{"formula": "Al4N2AsSb", "sg": "P3m1, #156", "xc": "PBEsol+D3(BJ)", "density of states within about 0.2 eV of the Fermi level [states/eV per atom]": 0.273}
{"formula": "CdH12TeO9", "sg": "R3, #146", "xc": "HSE", "calculated smallest direct gap [eV]": 5.899}
{"formula": "ZrIr2Pt", "sg": "P4/mmm, #123", "xc": "PET-OMAD-S (machine-learned potential)", "lowest optical phonon at the zone centre (negative if imaginary) [cm⁻¹]": 131.3}
{"formula": "Mn5B2", "sg": "C2/c, #15", "case": "uniaxial [010] strain of +3%", "xc": "DFT-LDA", "remark": "doubtful", "density of states within about 0.4 eV of the Fermi level [states/eV per atom]": 1.026, "spin polarisation near the Fermi level [%]": 9.90, "largest spin moment on one atom [μB]": 1.599}
{"formula": "HfNiGe2", "sg": "Pmn21", "case": "+3% biaxial strain in the (100) plane", "xc": "r²SCAN", "longest distance from Ge to its first shell of neighbours [Å]": 3.229, "strain normal to the (100) plane [%]": -1.984}
{"formula": "Rb2AgRhCl6", "sg": "Fm-3m, #225", "xc": "optB86b-vdW", "hole mass (harmonic mean over directions) [m_e]": 2.742}
{"formula": "SrCaSnGeSe4", "sg": "P2/m, #10", "xc": "r²SCAN", "remark": "doubtful: the cells may differ in a second way, such as a distortion that only some of them made, so their differences needn't come from the stated change", "calculated band gap [eV]": 1.1}
{"formula": "Cr6SnPb", "sg": "Pm-3, #200", "xc": "MACE-MPA-0 (machine-learned potential)", "energy of formation [eV per atom]": 0.5}
{"formula": "Fe3Ni", "sg": "Immm, #71", "case": "pressure: 4 GPa", "xc": "GGA-PBEsol", "lattice constant a [Å]": 2.868, "lattice constant b [Å]": 3.893, "lattice constant c [Å]": 7.770, "density [g/cm³]": 8.660, "mean distance to the nearest neighbour [Å]": 2.398, "shortest distance from Fe to its first shell of neighbours [Å]": 2.392}
{"formula": "Cs2Cu2HfSe4", "sg": "P1, #1", "xc": "MACE-MPA-0+D3(BJ) (machine-learned potential)", "transverse speed of sound in a polycrystal [km/s]": 1.340, "elastic Debye temperature [K]": 145.1}
{"formula": "TlGaF6", "sg": "R-3, #148", "case": "(0001) biaxial strain, ε = -1.5%", "xc": "PET-OMAD-S+D3(BJ) (machine-learned potential)", "energy relative to the unstrained cell [meV/atom]": 0.758, "mean in-plane stress, positive in tension [GPa]": -0.636}
{"formula": "AuCu2In2", "sg": "I4mm, #107", "xc": "GGA-PBEsol", "energy of formation [eV per atom]": 0.0}
{"formula": "YCoC", "sg": "P42/mmc", "xc": "r²SCAN", "net moment [μB per atom]": 0.4}
{"formula": "ordered Si0.125Ge0.875", "sg": "P-4m2, #115", "case": "pressure: 1.5 GPa", "xc": "HSE", "calculated band gap [eV]": 0.8}
{"formula": "half-Heusler TiPtGe", "sg": "F-43m", "case": "-1.2% biaxial strain in the (110) plane", "xc": "DFT-LDA", "calculated smallest direct gap [eV]": 1.709}
{"formula": "Ru2B3", "sg": "P63/mmc, #194", "xc": "OFR2", "density of states within about 0.2 eV of the Fermi level [states/eV per atom]": 0.203}
{"formula": "GaIn5As3Sb3", "sg": "Pmm2, #25", "case": "uniaxial [100] strain of +2.4%", "xc": "GGA-PBEsol", "energy relative to the unstrained cell [meV/atom]": 3.397, "uniaxial stress, positive in tension [GPa]": 1.414}
{"formula": "YFeB", "sg": "P4/nmm", "case": "+3% biaxial strain in the (001) plane", "xc": "GGA-PBEsol", "remark": "doubtful", "net moment [μB per atom]": 0.0}
{"formula": "MgFePd6", "sg": "P4/mmm", "xc": "DFT-LDA", "remark": "doubtful: it includes the strain energy of another functional's geometry", "energy of formation [eV per atom]": -0.3}
{"formula": "WInO4", "sg": "P-3m1", "xc": "GGA-PBEsol", "mean electron mass [electron masses]": 2.08}
{"formula": "SmFe2C2", "sg": "I4/mmm, #139", "case": "(100) biaxial strain, ε = -1.5%", "xc": "v2-sregTM", "calculated band gap [eV]": 0.0}
{"formula": "CdSnO2", "sg": "Pmn21, #31", "case": "uniaxial [010] strain of +1.5%", "xc": "r2SCAN+rVV10", "volume [Å³ per atom]": 16}
{"formula": "CsRbCa2Sb2", "sg": "P4mm", "xc": "WC", "calculated smallest direct gap [eV]": 1.613}
{"formula": "MoCo3Si2", "sg": "P4/mmm, #123", "xc": "GGA-PBEsol", "lowest optical phonon at the zone centre (negative if imaginary) [cm⁻¹]": 126.0}
{"formula": "MoRhCo6", "sg": "P4/mmm, #123", "xc": "GGA-PBEsol", "energy of formation [eV per atom]": 0.0}
{"formula": "LaGe (lanthanum monogermanide)", "sg": "Cmcm, #63", "xc": "HSE", "bulk modulus [GPa]": 69}
{"formula": "GaAl3BP5", "sg": "R3m", "xc": "GGA-PBEsol", "calculated band gap [eV]": 1.0}
{"formula": "LaAu2ZnGe", "sg": "P4/nmm", "xc": "r²SCAN", "remark": "doubtful", "density of states within about 0.2 eV of the Fermi level [states/eV per atom]": 0.507}
{"formula": "La2InTe", "sg": "R-3m, #166", "case": "chemically ordered, C2/m", "xc": "GGA-PBEsol", "volume [Å³ per atom]": 33}
{"formula": "ZrTa2C3", "sg": "I4/mmm, #139", "case": "uniaxial [100] strain of +2.4%", "xc": "SevenNet-0 (machine-learned potential)", "volume [Å³ per atom]": 12}
{"formula": "CaSnO3 (calcium stannate)", "sg": "P4/mbm, #127", "xc": "r²SCAN", "energy of formation [eV per atom]": -2.5}
{"formula": "HfNb2MoC4", "sg": "C2/m", "xc": "MS-PBEl", "volume [Å³ per atom]": 11}